First-principles data

We ran B3LYP-D4/C-PCM with no outer waters on [TaO(C₂H₄NO₂)₂(OH)(H₂O)](aq) (distorted pentagonal bipyramidal, singlet, ligand bound by 2 amine N and 2 carboxyl O; ligand, in any protonation state: glycinate) and found that its min. Ta–O bond length (ligand carboxyl O) is 2.119 Å, its longest Ta–O coordination bond length to a carboxyl donor atom is 2.137 Å, its Ta–N(amine) bond length is 2.307 Å, its bond length R(Ta–O_oxo) is 1.761 Å, its tantalum–hydroxide bond length is 2.001 Å and its bond length R(Ta–OH₂) is 2.359 Å. We ran RPBE on Ru adatom on Ru(0001) at a B step with a triangular microfacet and Mn at every third edge site (remark: the same calculation in r2SCAN+rVV10 missed its lab check on metal adatoms; functionals disagree on its spin; the added element's arrangement is assumed) and found that its energy change on adsorbing a free atom at the step's foot (negative if bound) is -5.176 eV. We ran ωB97M-V//ωB97X-D3(BJ) on Al(OH)⁺ formation from gas-phase AlF(OH) (e⁻ + AlF(OH) → Al(OH)⁺ + F + 2e⁻) (remark: not checked against measurements) and found that its reaction threshold energy from thermochemistry at 0 K is 13.48 eV. When an In atom (neighbours O at 2.10, 2.11, 2.12, 2.19 and 2.43 Å; nearest metal Ga at 3.33 Å; 2.53 Å from the defect) at an O vacancy (charge +1; the missing O was bonded to 3 In and 1 Ga; nearest metals In at 2.1 Å, In at 2.3 Å, Ga at 2.3 Å, In at 2.5 Å and Ga at 3.4 Å) in a-InGaZnO₄ is calculated with DFT (r2SCAN) (remark: a learned potential made the glass; it may ionize in a larger cell; this form is never the stable one in HSE06), the site-projected s spin magnetisation (PAW sphere) is 0.023 electrons, the p-orbital spin population in the atom's PAW sphere is 0.001 electrons and the local d spin magnetization in the PAW sphere is 0.000 electrons. We ran PBE0-D3(BJ) on the gas-phase reaction AlH3(NEtMe2) → AlH2(NEtMe2) + H (remark: not checked against measurements) and found that its enthalpy of bond dissociation at 298 K is 347.9 kJ mol⁻¹ and its reaction entropy at a temperature of 298 K and a pressure of 1 bar is 117 J/(mol K). We ran rev-vdW-DF2//r2SCAN+rVV10 on the reaction O-GaEt2* + H2O + H2O → O-GaEt(OH)* + C2H6 + H2O (co-reactant's ligand exchange; following O-H* + GaEt3 → O-GaEt2* + C2H6; the grafted Ga is bonded to one O and one OH of the surface) on α-cristobalite SiO₂(101) surface with a single-silanol density of 4.9 nm⁻² (lateral cell area of 1.63 nm²) (remark: not checked against measurements) and found that its coadsorption energy Eco-ads of both molecules before they react, negative if bound is -1.36 eV, its reaction energy after desorption of the gaseous product, relative to the separated reactants is -0.66 eV, its ΔE_rxn from the separated reactants to the separated products, at the most favourable site found is -1.10 eV, its pre-desorption reaction energy, from separated reactants to adsorbed products is -1.04 eV and its overall ΔE for desorbing the two volatile by-products is 0.37 eV. When the reaction Rh(cyclo[CCHCHCHCH])* → Rh* + cyclo[CCHCHCHCH]* on Si-terminated MnP-type RhSi(011) (axes b < a < c) is calculated with harmonic transition-state theory on optB88-vdW//rev-vdW-DF2 (remark: the same calculation in rev-vdW-DF2 missed its lab check on barriers; the saddle has no imaginary mode on a rigid slab), the log10 of the forward rate coefficient in s⁻¹ at 200 °C is -3.0, the log10 of the forward rate coefficient in s⁻¹ at 300 °C is -0.2, the log10 of the forward rate coefficient in s⁻¹ at 400 °C is 1.9 and the log10 kb (s⁻¹ per site, unit coverages) at 300 °C is 8.7. We ran DFT-PBEsol on w-Al₀.₇₅Sc₀.₂₅N with 2.08% P on the anion sublattice (fully relaxed Al₃₆Sc₁₂PN₄₇ supercell, one special quasi-random structure) (remark: the same calculation in r2SCAN+rVV10 missed its lab check) and found that its high-frequency relative permittivity ε∞ perpendicular to c is 5.32 and its extraordinary component of the high-frequency dielectric tensor, E ∥ c is 5.66. When the F_O defect in a-In-Zn-O (In/Zn = 1/5) (4-fold O site, pre-defect Zn–O distances 1.93/1.99/2.04/2.07 Å) is calculated with DD-PBE0 (remark: a learned potential made the glass; not checked against measurements; one site in one model), the O-vacancy filling reaction energy vs. ½F₂ (q_empty = 0, q_filled = +1, EF at CBM, favorable below zero) is -4.56 eV and the O-vacancy filling reaction energy vs. ½F₂ (q_empty = +2, q_filled = +1, EF at CBM, favorable below zero) is -4.30 eV. When Si₂H₆(ad) on an Ir(111) slab preloaded with 3.1 acac ligands per nm² (1.61 nm² cell, acac: acetylacetonate) is calculated with rev-vdW-DF2 (remark: this method missed its lab check on clean surfaces; it may split as it lands; the layer has a lower arrangement that the search missed; the search may have missed a lower arrangement of the layer), the ΔE_ads (negative for stable adsorption) is -0.31 eV. We ran DFT-PBEsol on the aluminum interstitial (Alᵢ) in o-HfO₂ [Pca2₁, No. 29] (at the global minimum of its migration energy profile) (remark: not checked against measurements) and found that its defect relaxation volume in charge state +1 at EF = E_VBM is 10.5 Å³ and its charge-state +1 relaxation volume, Fermi level pinned to the conduction band edge is 12.3 Å³. We ran hybrid DFT (HSE06) on substitutional tungsten on the indium site with additional hydrogen in the vicinity of the amorphous Al₂O₃/bixbyite In₂O₃(001) interface (0.9 Å away from interface 1, within the bixbyite In₂O₃) (remark: one site in one model; the passivant doesn't stay bonded at the defect; its depth differs with its charge; not checked against measurements) and found that its H binding energy at fixed charge state q = +3 (free-atom reference, positive = bound) is 2.82 eV, its H binding energy at fixed charge state q = +2 (free-atom reference, positive = bound) is 1.36 eV, its binding energy relative to an isolated H atom (positive when bound) with the Fermi level at the valence band maximum of bixbyite In₂O₃ is 5.24 eV, its binding energy relative to an isolated H atom with the Fermi level at midgap of bixbyite In₂O₃ (positive = bound) is 3.94 eV and its H binding energy relative to the gas-phase atom (positive when bound, electron chemical potential at the CBM of bixbyite In₂O₃) is 2.73 eV. We ran hybrid DFT (HSE06) on a Ge dangling-bond site (backing atoms Ge, Ge, O) with incorporated fluorine in the vicinity of the interface of SiO₂ with (001)-oriented Ge (z = 0.6 Å into Ge, with z = 0 at interface 1) (remark: one site in one model; the site was built around H, so may be tight; a lower structure may be missing; not checked against measurements) and found that its binding energy (positive = bound) relative to interstitial F located 7.1 Å into the Ge, with the Fermi level at the Ge valence band maximum is 2.18 eV, its binding energy Eb vs. F_i located 7.1 Å into the Ge (EF at mid-gap of Ge, positive = bound) is 2.01 eV and its binding energy with respect to the fluorine interstitial 7.1 Å deep in the germanium (positive when bound) for a Fermi level at the germanium conduction band edge is 1.35 eV. We ran RPBE//r2SCAN+rVV10 on the reaction 1/2 S2(g) → S(surface) on initially bare Mo(100), after adsorbing 5.1 S per nm² (0.79 nm² cell) (remark: r2SCAN+rVV10 missed its lab check; r2SCAN+rVV10's magnetism here may be an artefact) and found that its integral reaction energy at this coverage, averaged from zero coverage is -3.74 eV and its mean reaction energy between 2.5 nm⁻² and this coverage is -3.65 eV. When interstitial Co in diamond cubic Si [Fd-3m] (charge +1, spin 1, about Td symmetry, nucleus: Co with 10 Si at 2.42 to 2.74 Å, part of the defect and with the most spin) is calculated with PBEsol on HSE06 geometries (remark: transition-metal guests' couplings missed their lab check; the orbital term is left out, and may be large), the ⁵⁹Co isotropic hyperfine parameter a is -88.8 MHz and the axial part (A∥ − A_iso)/2 of the ⁵⁹Co hyperfine coupling is 0.00 MHz. When the gas-phase reaction ZnMe2(NCMe) → ZnMe2 + MeCN (NCMe: acetonitrile) is calculated with ωB97M(2)//PBE0-D3(BJ) (remark: not checked against measurements; a ligand is only loosely held), the enthalpy of bond dissociation at 298 K is 14.0 kJ mol⁻¹.